Computed values

formula & space group & functional & highest phonon frequency at q = 0 for the cell used in the calculation [1/cm] \\
\hline
K2AuCl4 & P4/mmm & HSEsol & 285.9 \\